Simulation summary

## TiP (space group Fm-3m)
PET-MAD-S 1.6 (machine-learned potential) results
longitudinal speed of sound in a polycrystal: 7.319 km/s
transverse speed of sound in a polycrystal: 4.218 km/s
elastic Debye temperature: 558.8 K

## tetragonal BaFe2As2 (space group I4/mmm)
GGA-PBEsol results
remark: doubtful
density of states at the Fermi level: 0.623 states/eV per atom